Task: estimate the DFT-LDA result for Sc2TiPtN (P4/mmm) (remark: doubtful: it includes the strain energy of another functional's geometry).
Answer: E_f -1.49 eV/atom

Task: estimate the DFT (PBEsol) result for TlYTe2 (R3m).
Answer: E_f -1.02 eV/atom

Q: What does SevenNet-0 (machine-learned potential) give for BaAg2SiSe4 (I222)?
A: The E_f is -0.82 eV/atom.

Task: estimate the PET-OMAD-S (machine-learned potential) result for InAl5N6 (P31m).
Answer: E_f -1.23 eV/atom

Q: What does TPSS give for GeSn9 (R3m) (remark: doubtful: it includes the strain energy of another functional's geometry)?
A: The E_f is 0.02 eV/atom.

Q: What does r2SCAN meta-GGA give for Ir2B (Pnnm)?
A: The E_f is -0.07 eV/atom.

Task: estimate the r²SCAN+rVV10 result for In5NAs4 (R3m).
Answer: E_f -0.16 eV/atom

Q: What does TPSS give for Ta4C3O (Pm-3m) (remark: doubtful: it includes the strain energy of another functional's geometry)?
A: The E_f is -0.81 eV/atom.

Task: estimate the DFT-LDA result for In3AlNAs3 (Cm).
Answer: E_f -0.22 eV/atom

Q: What does r2SCAN meta-GGA give for TaWZr2C4 (Pmm2)?
A: The E_f is -0.19 eV/atom.

Task: estimate the rMS-RPBEl result for RhPt2Zn (P4/mmm).
Answer: E_f -0.28 eV/atom

Q: What does HSE06 hybrid DFT give for Cu2TlAlS3Se (P1)?
A: The E_f is -0.62 eV/atom.

Task: estimate the r2SCAN meta-GGA result for HfPt5 (Cmmm).
Answer: E_f -0.79 eV/atom

Task: estimate the r²SCAN+SOC result for Ca2Rh2Hg (Immm).
Answer: E_f -0.48 eV/atom

Task: estimate the DFT (PBEsol) result for ZrTi5W2Zn4 (I4/mmm).
Answer: E_f -0.19 eV/atom

Task: estimate the DFT (PBEsol) result for Mg2CrSO8 (Amm2).
Answer: E_f -2.14 eV/atom

Q: What does RPA@r²SCAN give for MgHfPtPd (F-43m)?
A: The E_f is -0.88 eV/atom.

Q: What does PET-OMat-S (machine-learned potential) give for SrPdSn2Si (I4mm)?
A: The E_f is -0.53 eV/atom.

Task: estimate the HSE06 hybrid DFT result for V6N (P-31m).
Answer: E_f -0.32 eV/atom

Task: estimate the MACE-MPA-0 (machine-learned potential) result for infinite-layer SrCuO2 (P4/mmm).
Answer: E_f -1.85 eV/atom

Q: What does r2SCAN meta-GGA give for CuAl (Amm2)?
A: The E_f is -0.03 eV/atom.
Experiment gives CuAl (C2/m) a formation enthalpy of -9.5 kcal/mol (298 K).

Q: What does HSE06 hybrid DFT give for CaLaZnNbO6 (P1)?
A: The E_f is -2.90 eV/atom.

Q: What does LAK give for TiMoCo2 (Cmmm)?
A: The E_f is 0.19 eV/atom.

Q: What does DFT-LDA give for Al2PSb (Pmc21)?
A: The E_f is -0.37 eV/atom.

Q: What does DFT (PBEsol) give for In4PAsSb2 (R3m)?
A: The E_f is -0.09 eV/atom.

Task: estimate the vdW-DF3-opt1 result for Cu7Ga (Fm-3m).
Answer: E_f -0.05 eV/atom

Q: What does DFT-LDA give for CsZn2GaSe4 (I222)?
A: The E_f is -0.62 eV/atom.

Q: What does r²SCAN+SOC give for Au2ZnSiS4 (I-42m)?
A: The E_f is -0.40 eV/atom.

Q: What does r2SCAN meta-GGA give for V2Ir3Si (P4/mmm)?
A: The E_f is -0.59 eV/atom.

Task: estimate the RPA@r²SCAN result for Co2In2Ge (P-3m1).
Answer: E_f -0.02 eV/atom

Q: What does r²SCAN+rVV10 give for BeZn4Se2Te3 (Cm)?
A: The E_f is -0.62 eV/atom.

Task: estimate the rev-vdW-DF2 result for Si4Ge3Sn (R3m).
Answer: E_f 0.09 eV/atom